First-principles data

Within r2SCAN, a perfect crystal of bcc Mo (uniaxial tensile strain perpendicular to (111) at 0 K, no Poisson contraction or shear, minimal cell precluding slip, positive in tension) is found to have a stress along the loading direction at 33.75% strain of 45.2 GPa, a stress along the loading direction at 34.5% strain of 45.1 GPa, a stress along the loading direction at 36% strain of 44.9 GPa, a stress along the loading direction at 39% strain of 44.6 GPa and a stress along the loading direction at 42% strain of 44.5 GPa.